Computed values

C14 TaCo2 (#194), -0.5% equibiaxial strain in (0001) | EAM (force field) | energy difference ΔE with respect to the unstrained lattice: 0.586 meV/atom | mean biaxial stress (tension positive): -1.498 GPa
Pt3Pd2In (#70) | PET-OMAD-S (machine-learned potential) | bulk modulus B: 206 GPa
FeS6F2 (P-1), spins ferromagnetic | r2SCAN+rVV10 | lattice parameter a: 3.650 Å | lattice constant b: 6.685 Å | lattice constant c: 6.976 Å | density: 2.881 g/cm^3 | average distance from each atom to its closest neighbor: 1.998 Å
PtCo2Ni2Al5 (#160) | DFT-r2SCAN | DOS near E_F (about ±0.2 eV): 0.260 states/eV per atom
InCuSn8 (#21), in the unit cell of CuAuSn8 | DFT-r2SCAN | average distance from each atom to its closest neighbor: 2.780 Å | mean distance d_avg of the 8 nearest atoms from the In site: 3.039 Å
Ir3Co4Ru (#8) | DFT-HSE06 | total magnetic moment per atom: 1.23 μB/atom
C10H10Br4 (P21/c) | r2SCAN+D3(BJ) (remark: without LO-TO splitting) | maximum zone-center phonon frequency (no LO-TO splitting): 3193 cm^-1
VAu2 (#63), -4.5% [100] uniaxial strain | BEEF-vdW | total magnetic moment per atom: 0.00 μB/atom
Mg4RhPd2Ag (#166) | DFT-r2SCAN | volume per atom: 15.9 Å^3/atom
V4CuTe8 (#216) | DFT-PBEsol | C44: 23.22 GPa | largest on-site spin moment: 1.510 μ_B | ν (Hill average): 0.318 | longitudinal wave velocity of the polycrystalline aggregate: 3.631 km s⁻¹ | isotropic aggregate V_S: 1.877 km s⁻¹ | θ_D from elastic constants: 217.6 K
CoPtNi2Si4 (#6), +2% [100] uniaxial strain | PET-OMat-S (machine-learned potential) | volume per atom: 12.9 Å^3/atom
TaWMo2Si2Ge6 (#44) | DFT (LDA) (remark: doubtful: it includes the strain energy of another functional's geometry) | enthalpy of formation: -0.25 eV per atom
YGe2 (#191) | HSE12s | theoretical bandgap energy: 0.00 eV; vs measured: YGe2 (Cc (tetragonal), I41/amd): band gap = 0 eV (a metal, no gap)
ordered Hf0.75Ti0.25Se2, 2D sheet | rVV10 | theoretical bandgap energy: 0.18 eV
SrMoS3 (Pm-3m), at 1.5 GPa | DFT-HSE06 | volume per atom: 20.8 Å^3/atom
Ni2Pd2Au3In2 (#2), P-1 ordered phase, 43% dissimilar pairs | SG4 | DOS near E_F (about ±0.4 eV): 0.505 states/eV per atom
In3Al2BP6 (#156), pressure: 6 GPa | DFT-r2SCAN | volume strain ε_V: -6.318 %
Sc5Pt4Li (#123) | DFT-PBEsol | volume per atom: 17.8 Å^3/atom
UVC2 (#62), +1.5% [001] uniaxial strain | DFT-PBEsol | volume per atom: 11.6 Å^3/atom
Ag3InSb2 (#63) | PET-OMAD-S (machine-learned potential) | enthalpy of formation: 0.05 eV per atom
Rb2MoOCl5 (#107), +1% equibiaxial strain in (110) | OFR2 (remark: doubtful) | harmonic average of the effective mass of holes over crystal directions: 2.393 m₀
Mg2Sc6O (#225), -3.6% equibiaxial strain in (001) | DFT-PBEsol | volume per atom: 19.4 Å^3/atom
NaCuCdS2 (#156) | TASK | theoretical minimum direct band gap: 1.198 eV
ZrPtGe (#62), -0.5% equibiaxial strain in (001) | AM05 | DOS near E_F (about ±0.4 eV): 0.291 states/eV per atom